Computed values

Compound	Symmetry	Functional	Median optical transition energy E_med [eV]
CdHg₂S₃	Cc	GAM	3.322